First-principles data

* AlY₃La₄O₁₂ (P1̄): MACE-MPA-0 (machine-learned potential) formation energy -3.5 eV per atom
* Sc₃GeN (P4/mbm): r2SCAN+SOC (remark: doubtful: it includes the strain energy of another functional's geometry) formation energy -1.3 eV per atom